Computed values

[DD-PBE0 on HSE06 geometries] 2H-AlN, substitutional Pd impurity at the Al site, charge 0, spin 3/2, about C3v symmetry, nucleus: Al with 4 N at 1.86 to 1.90 Å, 3.14 Å from the atom with the most spin, mean of 6 alike (remark: the isotropic part lacks core polarization): a_iso(²⁷Al) = -1.08 MHz, ²⁷Al dipolar hyperfine coupling b (A∥ = a_iso + 2b) = 0.42 MHz
[PBEsol on HSE06 geometries] corundum (Al2O3), substitutional Ge impurity at the Al site neighboring a substitutional N impurity at the O site, charge -1, spin 1/2, about C1 symmetry, nucleus: Al with 6 O at 1.82 to 1.99 Å, 3.59 Å from the atom with the most spin (remark: this charge is never the stable one; the isotropic part lacks core polarization): a_iso(²⁷Al) = 11.4 MHz, ²⁷Al dipolar hyperfine coupling b (A∥ = a_iso + 2b) = 0.66 MHz